Calculated properties

DD-r2SCANH predicts that Al2B2P2O11 [Imm2] has an excess of the least direct gap over the band gap by DD-r2SCANH of 0.00 eV.
DFT-r2SCAN predicts that MnLu4S7 [Cm] has a density of 6.50 g/cm³, an energy above competing phases of 48 meV/atom and a cohesive energy of 5.51 eV/atom.
DFT-HSE06 predicts that PdBrCl [C2] has a calculated band gap of 2.04 eV.
DFT-HSE06 predicts that ZnYRbO3 [R3m] has a formation energy of -2.32 eV/atom.
DFT-r2SCAN predicts that Ni4MoV [Pmmm] has a volume of 11.6 Å³/atom.
DFT-r2SCAN gives PdK2TeO5 [Cmcm] a volume of 14.6 Å³/atom.
DFT-r2SCAN predicts that Mo2C [P-3m1] has a volume of 12.5 Å³/atom.
DFT-r2SCAN gives TaCsTe3 [P6_3/mmc] a formation energy of -0.75 eV/atom.